crystal  symmetry  method  result  experimental value
NbAgCu4  F-43m  HSE06  softest optical mode frequency at q = 0 (negative if unstable) 92.71 cm⁻¹  -
scheelite-type YVO4  -  HSE06  computed E_gap 4.3 eV  YVO4 (I41/amd): band gap = 3.5 eV (host of activated phosphor)
Mg1 Rh1  R-3m, No. 166  PET-OMAD-S (machine-learned potential)  bulk modulus 122 GPa  -
NTe2O  P-1  PBEsol+D3  density of states within about 0.4 eV of the Fermi energy 0.234 states/eV per atom  -